r2SCAN+rVV10 gives Mg-Zr co-doped wurtzite GaN with 4.17% Mg and 4.17% Zr on the cation sites (no applied stress, one SQS realization with cell contents Ga44Mg2Zr2N48, uniformly poled (one domain)) a clamped-ion piezoelectric constant e33 of -0.87 C/m², an internal-strain part of the piezoelectric constant e33 of 1.84 C/m² and a clamped-ion elastic constant C33 of 441 GPa.
harmonic transition-state theory on optB88-vdW//rev-vdW-DF2 gives the reaction CH* → C* + H* on Al-terminated γ-TiAl(110) (remark: the same calculation in rev-vdW-DF2 missed its lab check on barriers) a log10 of the forward rate constant in s⁻¹ (200 °C) of 1.6, a log10 of the forward rate constant in s⁻¹ (300 °C) of 3.6, a log10 of the forward rate constant in s⁻¹ (400 °C) of 5.0 and a log10 of the backward rate constant in s⁻¹ (300 °C, per site at unit coverages) of 3.0.
ωB97M-V//ωB97X-D3(BJ) gives the gas-phase dissociation HNEtMe⁺ → NHEt + CH3⁺ (parent molecule: ethylmethylamine) (remark: not checked against measurements) a dissociation energy at 0 K of 5.10 eV.
ωB97M-V//r2SCAN+rVV10 gives the reaction O-H* + HfCp2Me2 → O-Hf(C5H5)2Me* + CH4 (HfCp2Me2 = bis(cyclopentadienyl)dimethylhafnium) at a full inhibitor layer of butanethiol (bound by BuSH + OH* → C4H9S* + H2O; 3.3 per nm²), less one molecule per cell, on amorphous HfO2 film surface with an areal OH density of 6.7/nm² (1.19 nm² supercell) (remark: not checked against measurements; one patch of a glass that a learned potential made) a reaction energy (from the separated reactants to the adsorbed products) of -2.75 eV and a reaction energy (from the separated reactants to the separated products) of -2.58 eV.
RPBE//rev-vdW-DF2 predicts that cyclo[CH(SiCl3)CHCHCHCH]_ads → cyclo[CH(SiCl2)CHCHCHCH]_ads + Cl_ads at the Co/Si-terminated CoSi2(110) surface (remark: not checked against measurements) has a reaction energy (each species adsorbed separately) of -0.47 eV.
DD-PBE0 gives O_i defect in amorphous In-Zn oxide, cation ratio In:Zn = 2:1 (remark: a learned potential made the glass; not checked against measurements, and a related check on crystals missed) a standard deviation over sites of the transition level (0/-2) of 0.16 eV and a standard deviation over sites of the transition level above valence band (0/-2) of 0.16 eV.
RPBE gives CoSn-type NiIn (remark: not checked against measurements) a Fermi surface area summed over both spins of 22.3 Å⁻², a mean Fermi velocity of 6.48 ×10⁵ m/s and a density of states at the Fermi level of 0.479 states/(eV atom).
r2SCAN predicts that layered hexagonal AlN doped with 8.33 cat% Sc, held flat (in-plane lattice fixed to that of wurtzite (0001) at +3% biaxial strain, one Al44Sc4N48 special quasirandom structure) (remark: not checked against measurements) has a lattice constant a of 3.240 Å and a lattice constant c of 4.286 Å.